{"formula": "CdCl2-type CdBr₂", "sg": "R3̄m, rhombohedral", "xc": "PBE+D3(BJ)", "remark": "doubtful", "lattice thermal conductivity along the c axis at 300 K [W/(m K)]": 0.644}